tetragonal Rb [I4/mmm, tetragonal]
functional: PBE
remark: doubtful: it includes the strain energy of another functional's geometry
structural energy difference ΔE relative to the bcc phase: 0.23 meV atom⁻¹

fcc Li
functional: PET-OMat-S (machine-learned potential)
structural energy difference ΔE relative to the bcc phase: -1.23 meV atom⁻¹

Na [Im-3m], started as I-43d
functional: EAM (force field)
structural energy difference ΔE relative to the bcc phase: 0.00 meV atom⁻¹

hcp K [P63/mmc]
functional: PBEsol
remark: doubtful
structural energy difference ΔE relative to the bcc phase: -7.39 meV atom⁻¹